Computed values

Formula & Space group & Theory & Lowest optical phonon at the zone centre (negative if imaginary) [cm⁻¹] \\
\hline
YCuP & I4$_{1}$md & DFT-PBEsol & 115.7 \\
La2NiPtO6 & P21/c & MACE-MPA-0 (machine-learned potential) & 72.07 \\